DFT results

Calculations on an O atom (in O2; bonded to O; accepting an H bond from N) of reacted O3 (split into H2NO (with NH2 from the slab, with no bond to the surface) and O2 (on Si)) on Si₃N₄(101̄0) (β phase, NH₂: 4.5 nm⁻², NH: 4.5 nm⁻²) (0.76 nm⁻² coverage) with PBEsol ΔSCF on r2SCAN+rVV10 geometries (remark: not checked against measurements; other products may be lower; less sure, as electrons probably drifted into a level that the hole pulls down) yield an O 1s CLS vs. O bonded to 2 O in gas-phase O₃ of -10.78 eV. Calculations on O₃* dissociation to O₂* + O* on C₂H₅/Ru(0001) with 2.9 C₂H₅ species/nm² (supercell area of 1.02 nm²) with optB88-vdW//rev-vdW-DF2 (remark: the same calculation in rev-vdW-DF2 missed its lab check on clean surfaces' barriers; an adsorbed state may be short-lived; it may split as it lands; the layer rearranges into a higher form than its reference, and a lower one may exist; the search may have missed a lower arrangement of the layer; no saddle, as the path falls straight to the products; a reactant or product has no intact minimum) yield an energy of the highest point on the proposed reaction path with respect to the isolated adsorbed products of 3.32 eV.